Calculated properties

When an O atom (bonded to 1 In and 2 Ga; 2.95 Å from the defect) at an O vacancy holding one H (charge +1; as H on metal; the missing O was bonded to 2 Ga and 2 Zn; nearest metals Zn at 1.6 Å, Zn at 2.2 Å, Ga at 2.3 Å, Ga at 2.6 Å and Ga at 3.5 Å) in non-crystalline InGaZnO$_4$ formed by cooling at 3 kelvin per picosecond is calculated with r2SCAN (remark: such values missed their lab check; a learned potential made the glass), the ¹⁷O quadrupole coupling C_Q (eQV_zz/h) is 5.74 MHz and the η (EFG) is 0.43.
When an O atom (bonded to 2 In, 1 Ga and 1 Zn; 2.63 Å from the defect) at an O vacancy (charge +2; the missing O was bonded to 1 In, 1 Ga and 2 Zn; nearest metals Zn at 1.7 Å, In at 2.3 Å, Ga at 2.5 Å, Zn at 3.1 Å and Zn at 3.3 Å) in amorphous InGaZnO_x (In/Ga/Zn molar ratio 1/1/2) is calculated with r2SCAN (remark: such values missed their lab check; a learned potential made the glass; includes a lasting rearrangement of the glass), the ¹⁷O quadrupole coupling C_Q (eQV_zz/h) is 4.26 MHz and the η (EFG) is 0.35.